{"formula": "gaseous AlMe(NMe3)", "case": "name: methyl(trimethylamine)aluminium", "xc": "PBE0-D3(BJ)//ωB97X-D3(BJ)", "remark": "not checked against measurements", "vertical ionization energy [eV]": 6.19, "adiabatic ionization energy [eV]": 5.83}
{"formula": "amorphous hydrogenated silicon carbide (a-SiC:H) containing 42 at.% hydrogen (Si40C44H60 model)", "case": "reaction Si-Si + NH3 → Si-NH2 + H-Si of one molecule with one Si-Si bond, minimum from a search over such bonds", "xc": "rev-vdW-DF2 on r2SCAN+rVV10 geometries", "remark": "the same calculation in r2SCAN+rVV10 missed its lab check on reaction energies; the glass is a bond-switching model", "reaction energy (from the free gas and the empty glass, negative if favourable) [eV]": -0.27}
{"formula": "a-InGaZnO4 at a low density of 4.75 g/cm³", "case": "O atom (of a hydroxyl; neighbours Zn at 2.02 Å (which has 4 O), In at 2.09 Å (5 O); H at 0.982 Å; 0.98 Å from the defect) at interstitial H (charge -1; as a hydroxyl; nearest metals Zn at 2.4 Å, In at 2.6 Å, In at 2.6 Å, In at 2.9 Å and Zn at 3.2 Å)", "xc": "HSE06 ΔSCF on r2SCAN geometries", "remark": "a learned potential made the glass; it may ionize in a larger cell; metals trap two of the electrons, and in HSE06 such forms are almost never as stable as charge +1; without the cell's charged background, about 0.2 eV higher per unit of positive charge", "core-level O 1s binding-energy shift (relative to its element's mean in the defect-free film) [eV]": 1.05}
{"formula": "cyclo-C(CH2CH3)CH2CH2CHCH adsorbed on Co(0001)", "xc": "rev-vdW-DF2", "remark": "this method missed its lab check", "formation energy (against CH4(g) and H2(g)) [eV]": 5.15}
{"formula": "CHCC(a) → CCC(a) + H(a) on the Al-terminated (001) face of θ-CuAl2", "xc": "rev-vdW-DF2", "remark": "not checked against measurements; the surface itself rearranges", "reaction energy (each species adsorbed separately) [eV]": 0.94}
{"formula": "an O vacancy in a stack of orthorhombic Hf0.5Zr0.5O2 between W(001) electrodes", "case": "9.0 Å from the electrode's outer plane at interface 2, in the orthorhombic Hf0.5Zr0.5O2, at a site bonded to 1 Hf + 2 Zr, 7.5×10¹³ per cm²", "xc": "DFT-r2SCAN", "remark": "one site in one model; a lone defect's would differ; not checked against measurements", "formation energy at the electrode's Fermi level (against O2 molecules) [eV]": 6.54, "scavenging energy to move this site's O into the electrode (negative if favourable) (between the electrode's inner atoms) [eV]": 6.15, "energy to move this site's O to the nearer interface (negative if favourable) [eV]": 1.54}
{"formula": "gaseous NiOCl⁻", "case": "triplet, anion of: chlorooxonickel", "xc": "ωB97X-D3(BJ)", "Ni-O distance [Å]": 1.644, "Ni-Cl distance [Å]": 2.171, "Cl-Ni-O angle [degrees]": 180}
{"formula": "anatase TiO2 with 1 Ba for Ti and 2 Ta for Ti in 8 formula units", "case": "lowest arrangement found, stress-free, space group P2", "xc": "DFT-PBEsol", "remark": "not checked against measurements", "lowest zone-center optical phonon (24-atom cell, no LO-TO splitting) [cm-1]": 51, "highest zone-center optical phonon (24-atom cell, no LO-TO splitting) [cm-1]": 920}
{"formula": "clean Ge(100)-p(2×2) surface with asymmetric dimers", "case": "surface Ge atom (bonded to 3 Ge, and to S of the adsorbate; 0.6 Å below the adsorbate-free surface's top heavy atom) beside intact adsorbed EtSH, 0.78 nm⁻² coverage", "xc": "r2SCAN ΔSCF on r2SCAN+rVV10 geometries", "remark": "its lab check passed, but had no case like this; a 3p hole stands in for the 3d one", "core-level Ge 3d5/2 binding energy (from the vacuum level of the adsorbate-free surface, calibrated to one measured line) [eV]": 34.11, "core-level Ge 3d5/2 binding-energy shift (relative to the substrate's own line) [eV]": 0.31, "initial-state part of the Ge 3d5/2 shift (relative to the substrate's own line) [eV]": 0.21, "final-state (screening) part of the Ge 3d5/2 shift (relative to the substrate's own line) [eV]": 0.10}
{"formula": "wurtzite GaN", "sg": "P63mc", "case": "Sr on Ga's site, net spin 2 μB at charge +1 and 1 μB at charge 0", "xc": "DFT-r2SCAN", "remark": "one charge would lose its carrier to a band; such values missed their lab check", "effective phonon energy (charge +1, along the +1/0 configuration coordinate) [meV]": 15, "relaxation energy (charge 0, from the geometry of charge +1) [eV]": 0.30, "Huang Rhys factor (charge 0, from the geometry of charge +1)": 9.3, "effective phonon energy (charge 0, along the +1/0 configuration coordinate) [meV]": 21}
{"formula": "CHNH on the mixed nitrogen/titanium-terminated TiN (100) surface", "xc": "optB88-vdW//rev-vdW-DF2", "remark": "the same calculation in rev-vdW-DF2 missed its lab check", "formation energy (against CH4(g), NH3(g) and H2(g)) [eV]": 1.68}
{"formula": "Si vacancy close to the SiO2/strained Si0.75Ge0.25(001) interface (in-plane lattice constant of Si)", "case": "Si0.75Ge0.25 side of interface 2, d = 0.6 Å, NN = 2 O + 2 Si", "xc": "DFT-HSE06", "remark": "one site in one model; a metastable level; includes a wider rearrangement of the stack; not converged with the cell's size; this method missed its lab check", "vertical level above valence band of Si0.75Ge0.25 (charge -1 to -2) [eV]": 0.99, "relaxation energy after the vertical transition (charge -1 to -2) [eV]": 0.23, "mass-weighted displacement ΔQ between the charge states (-1/-2) [amu^½ Å]": 2.7}
{"formula": "reaction Si2H6* → SiH3SiH2* + H* on Si-terminated tetragonal MoSi2(112) precovered with 4.0 N(CH3)2 per nm²", "case": "cell cross-section 1.24 nm^2", "xc": "RPBE//rev-vdW-DF2", "remark": "not checked against measurements", "reaction energy (each species adsorbed separately) [eV]": 0.21}
{"formula": "TiCl3/C49-TiSi2(021) (Si-terminated, a < c < b)", "xc": "detailed balance with unit sticking on optB88-vdW//rev-vdW-DF2", "remark": "the same calculation in rev-vdW-DF2 missed its lab check on binding energies; the surface itself rearranges", "log10 of the desorption rate constant in s⁻¹ (200 °C)": -7.3, "log10 of the desorption rate constant in s⁻¹ (300 °C)": -2.9, "log10 of the desorption rate constant in s⁻¹ (400 °C)": 0.2}
{"formula": "Mo", "sg": "Im-3m", "case": "V migration by the vacancy mechanism, path: the lowest for long-range travel, on Mo's site, paired with a vacancy of Mo", "xc": "DFT-PBEsol", "migration barrier [eV]": 1.40}
{"formula": "SiH3I on the mixed cobalt/silicon-terminated CoSi (100) surface", "xc": "detailed balance with unit sticking on optB88-vdW//rev-vdW-DF2", "remark": "the same calculation in rev-vdW-DF2 missed its lab check on binding energies; some starts fell apart, so it may be short-lived", "log10 of the desorption rate constant in s⁻¹ (200 °C)": -3.5, "log10 of the desorption rate constant in s⁻¹ (300 °C)": 0.0, "log10 of the desorption rate constant in s⁻¹ (400 °C)": 2.4}
{"formula": "gas-phase dissociation BH3(thf) → BH3 + THF", "case": "thf: tetrahydrofuran", "xc": "PBE0-D3(BJ)//ωB97X-D3(BJ)", "remark": "not checked against measurements", "bond dissociation energy at 0 K [eV]": 0.90}
{"formula": "AlMe3 adsorbed on Ru(0001), with a full layer of H in fcc hollows", "case": "non-dissociative adsorption, θ = 0.99 nm⁻²", "xc": "vdW-DF2", "remark": "not checked against measurements", "adsorption energy (against half a free Al2Me6 molecule) [eV]": -0.25}
{"formula": "gaseous BHF2", "xc": "PBE0-D3(BJ)", "dipole moment [D]": 0.90, "HOMO energy [eV]": -10.88, "calculated HOMO-LUMO gap [eV]": 10.40, "zero-point energy [kJ/mol]": 47.0, "standard entropy at 298 K [J/(mol K)]": 245}
{"formula": "Si(111):H with one H per top Si", "case": "etch step (*Si)SiH3 + H(g) → *Si• + SiH4(g) (H• breaking the last Si-Si back bond; once the site has reacted with 2 H2), 1.15 nm^2 surface supercell", "xc": "r2SCAN+rVV10", "remark": "this method missed its lab check on barriers; its electronic state is in doubt; no saddle was found; semilocal DFT tends to lower or remove radicals' barriers", "overall barrier (largest rise from any state to a later one, desorption included) [eV]": 0.21}
{"formula": "gaseous Ti(NH2)2", "case": "name: diamidotitanium", "xc": "binary-encounter-Bethe (BEB) theory on Hartree-Fock orbitals with an ωB97M-V threshold", "remark": "not checked against measurements; Hartree-Fock's electronic state may differ from DFT's", "total electron-impact ionization cross section at 50 eV [Å²]": 9.00, "total electron-impact ionization cross section at 70 eV [Å²]": 9.46, "total electron-impact ionization cross section at 100 eV [Å²]": 9.23, "total electron-impact ionization cross section at 200 eV [Å²]": 7.43, "total electron-impact ionization cross section at 500 eV [Å²]": 4.44, "total electron-impact ionization cross section at 1000 eV [Å²]": 2.71}
{"formula": "wurtzite Al0.75Sc0.25N with Ti on 12.5% of the cation sites and compensating vacancies on 4.17% of the cation sites", "case": "stress-free, one quasi-random Al28Sc12Ti6N48 cell", "xc": "DFT-r2SCAN", "remark": "not checked against measurements", "lattice constant a [Å]": 3.300, "lattice constant c [Å]": 4.806}
{"formula": "gas-phase electron-impact dissociative ionization e + Ga(O2CH)3 → Ga(O2CH)2⁺ + O2CH + 2e", "xc": "PBE0-D3(BJ)//ωB97X-D3(BJ)", "remark": "not checked against measurements", "thermochemical threshold energy at 0 K [eV]": 11.50}
{"formula": "4H-CSi", "sg": "#186", "case": "defect pair of an As-for-Si substitution and a missing Si atom, in the lowest-lying minimum on its diffusion path", "xc": "DFT-PBEsol", "remark": "a rival form or path lies close; not checked against measurements", "relaxation volume (charge +1, Fermi level at the valence band top) [Å³]": -6.7, "relaxation volume (charge +1, Fermi level at the conduction band bottom) [Å³]": -6.5}